* CoPtCu (I4mm): PET-OMat-S (machine-learned potential) (remark: without LO-TO splitting) highest optical phonon frequency at Γ 249 cm^-1